Computed values

Ti3MoPt(001) in No. 63 (8.8 Å thick) was studied in LDA (remark: doubtful: it includes the strain energy of another functional's geometry), where its surface formation energy equals 2.6 J/m².
La2PtGa in No. 11 was studied in SG4, where its mean density of states in a window of roughly ±0.4 eV centred on E_F equals 0.978 states/eV per atom.
MgTi2Pt2(100) in No. 127 (7.5 Å thick) was studied in r²SCAN+SOC, where its calculated energy gap equals 0.0 eV.
Cr substituting for Sc in rock-salt ScS in Fm-3m (1 in 16) was studied in HSE06, where its maximum site-projected spin moment equals 4.120 μB.
Within r²SCAN, a neutral Te-site vacancy (VTe) (site 3 of 5) in La4AsTe7 in No. 115 (24-atom simulation cell, with respect to the elemental phases) (remark: doubtful) is found to have a ΔE_f of 0.1 eV.
Sr substituting for La (7-fold site) in La4Ni3Pb4 in R3 (1 in 12) was studied in HISS, where its mean density of states in a window of roughly ±0.4 eV centred on E_F equals 0.461 states/eV per atom.
Ca3Cu7Zn2 in No. 166 was studied in N12, where its mean density of states in a window of roughly ±0.4 eV centred on E_F equals 0.470 states/eV per atom.
Within HSE06, In3AlGa2As3Sb3 in No. 157 is found to have a calculated energy gap of 0.5 eV.
CrSnO2 in No. 166 was studied in HSE06, where its mean density of states in a window of roughly ±0.4 eV centred on E_F equals 0.103 states/eV per atom, its spin polarization near the Fermi level equals -2.44 % and its maximum site-projected spin moment equals 2.662 μB.
The (11-20) surface of In5NP2Sb2 in R3m (4.2 Å film) was studied in HSE06, where its calculated smallest direct gap equals 2.139 eV.
Ta3CuAu2Zn6 in Cmmm was studied in BEEF-vdW, where its cell volume per atom equals 16 Å³/atom.
MgAuP in P3m1 was studied in vdW-DF3-opt1, where its mean density of states in a window of roughly ±0.2 eV centred on E_F equals 0.200 states/eV per atom.
A neutral As-site vacancy (VAs) in Ti4As3 in No. 220 (supercell size: 28 atoms) was studied in LDA, where its mean density of states in a window of roughly ±0.4 eV centred on E_F equals 0.787 states/eV per atom.
Within GGA-PBEsol, Al4PN3 in No. 221 is found to have an isotropic aggregate V_S of 6.611 km s⁻¹ and a Θ_D (elastic) of 992.8 K.
RuRh5Al6 in Immm was studied in optB88-vdW (remark: doubtful: it includes the strain energy of another functional's geometry), where its E_f equals -1.0 eV atom⁻¹.
Within PET-OMat-S (machine-learned potential), CrAl8 in No. 139 is found to have a cell volume per atom of 16 Å³/atom.
A Mo substitutional on vanadium (Mo_V) in NiVO4 in No. 74 (1/6 substitution) was studied in PBEsol+DMFT, where its max. long-lived d moment (PM state) equals 1.508 μB and its highest instantaneous on-site magnetic moment of the d electrons equals 1.676 μB.
Within r²SCAN+rVV10, a neutral W-on-Ru antisite in WRuCo2 in P4/mmm (32-atom cell, from the pure elements) is found to have a ΔE_f of 0.7 eV.
Within HSE06, a neutral Ca-site vacancy (VCa) in Ca2Au4AgGa3 in No. 115 (supercell size: 30 atoms) (remark: doubtful) is found to have a mean density of states in a window of roughly ±0.4 eV centred on E_F of 0.334 states/eV per atom.
P substituting for S in In2S2Te in I41md (1 in 12) was studied in r²SCAN (remark: doubtful: the moment doesn't fit the electron count, so bands are partly filled on this k-mesh), where its net spin magnetisation per cell equals 0.556 μB and its maximum site-projected spin moment equals 0.140 μB.
A neutral La-on-Pt antisite defect (LaPt) (next to 1 Ir and 6 La) in La6IrCoPt2 in No. 146 (supercell size: 30 atoms) was studied in HSE06, where its mean density of states in a window of roughly ±0.4 eV centred on E_F equals 0.690 states/eV per atom.
N substituting for S (4-fold site) in SnS in Amm2 (1 in 12) was studied in rVV10, where its mean density of states in a window of roughly ±0.4 eV centred on E_F equals 0.218 states/eV per atom.
MgY2Sc in No. 123 was studied in PET-MAD-S 1.6 (machine-learned potential), where its softest optical mode frequency at q = 0 (negative if unstable) equals 87.49 cm⁻¹.
An Au substitutional on Ti (AuTi) in ramsdellite titanium dioxide (1/8 substitution) was studied in r²SCAN+rVV10, where its net spin magnetisation per cell equals 1 μB and its maximum site-projected spin moment equals 0.378 μB.
Within r²SCAN+D3(BJ), TiCu3(100) in No. 59 (8.5 Å thick) is found to have a workfunction of 4.6 eV.
Within HSE06, a Mg substitutional on Ni (MgNi) in cubic strontium nickelate (1/8 substitution) (remark: doubtful) is found to have a mean density of states in a window of roughly ±0.4 eV centred on E_F of 0.292 states/eV per atom, a spin polarization near the Fermi level of 23.20 %, a net spin magnetisation per cell of 1.84 μB and a maximum site-projected spin moment of 1.099 μB.
Within GGA-PBEsol, neutral interstitial O (O_i) in PtAu2 in No. 164 (Pt-rich environment, 27 atoms per supercell) is found to have a ΔE_f of 1.4 eV.
A Nb substitutional on Rh (NbRh) in L12 TaRh3 in No. 221 (1/24 substitution) was studied in optB88-vdW, where its mean density of states in a window of roughly ±0.4 eV centred on E_F equals 0.631 states/eV per atom.
Within r²SCAN, a Cu substitutional on Ge (CuGe) in indium germanate (In2Ge2O7) in No. 227 (1/8 substitution) is found to have a unit-cell edge length a of 9.742 Å, a ⟨d_NN⟩ (dopant site, 6-fold coordination) of 1.924 Å and a volumetric strain based on volume per atom of 0.108 %.
A neutral La-site vacancy (VLa) (site 2 of 2) in La2YScO6 in No. 6 (30-atom simulation cell, with respect to the elemental phases) was studied in SevenNet-l3i5+D3(BJ) (machine-learned potential), where its ΔE_f equals 10.7 eV.
Within HSE06, a Sb substitutional on Ge (SbGe) in SrMgIrGe2 in No. 119 (1/10 substitution) is found to have a mean density of states in a window of roughly ±0.4 eV centred on E_F of 0.429 states/eV per atom.
Within GGA-PBEsol, CaSbO4(100) in No. 2 (15.4 Å thick) is found to have a calculated energy gap of 2.2 eV.